Crystal & System & Theory & Remark & TS energy shift, covered minus clean surface, gas-referenced [eV] \\
\hline
reaction Ru(cymene)(chd)* → Ru(cyclo[C(CH(CH3)2)CHCHC(CH2)CHCH])(chd)* + H* on Ru(0001) precovered with 5.7 NH per nm² & 1.59 nm² cell, chd: 1,3-cyclohexadiene, cymene: p-cymene & r2SCAN+rVV10//rev-vdW-DF2 & the same calculation in rev-vdW-DF2 missed its lab check on clean surfaces' barriers; it binds differently on the clean surface & 1.11 \\
reaction Mo(CH2CHCH2)Cp(CO)2* → Mo(CH2CHCH2)(CO)2* + (Cp)* on Mo(110) precovered with 4.6 H per nm² & 1.75 nm² of surface per periodic cell & optB88-vdW//rev-vdW-DF2 & the same calculation in rev-vdW-DF2 missed its lab check on clean surfaces' barriers; DFT didn't follow the whole path; the clean surface's value is doubtful & 0.57 \\
splitting of surface-bound HCOOH into surface-bound HCOO and H on the rhodium (111) surface already carrying 1.9 cyclopentadienyl ligands per square nanometer & 1.57 nm² of surface per periodic cell & RPBE//rev-vdW-DF2 & the clean surface's cell may differ in width & -0.03 \\